methylated amorphous SiO2 with 2.8 × 10¹⁴ Si-CH3/cm² and 1.4 × 10¹⁴ OH/cm² (SiOCH model), reaction O-H* + MoCl5 → O-MoCl4* + HCl, 1.45 nm² cell, gas at 10 Pa by transition-state theory on optB88-vdW//r2SCAN+rVV10 (remark: r2SCAN+rVV10 missed its lab check on sticking probabilities; one patch of a glass that a learned potential made; the slab may have a lower form) => Arrhenius activation energy of the reaction from the adsorbed state (250 °C) 0.46 eV, log10 of the rate constant of the reaction from the adsorbed state in s⁻¹ (250 °C) 7.9, log10 of the reverse rate constant in s⁻¹ (250 °C) 6.4, log10 of the reaction probability per collision (250 °C) -2.3